Simulation summary

Formula  Space group  System  Theory  Remark  Electron affinity [eV]
(0 1 0) MgO$_2$Sn surface  P2$_1$/m, No. 11  7.0 Å film  r²SCAN  -  2.69
(11$\bar{2}$0) AlGaSb$_2$ surface  R3m, No. 160  13.0 Å film  PBEsol  -  4.15
MoW2S3Te3  -  sheet  r2SCAN+D3(BJ)  doubtful  4.73
zinc tin trioxide (ZnSnO$_3$)  C2/m, No. 12  (1 0 0) surface, 12.6 Å film  PBE  -  5.54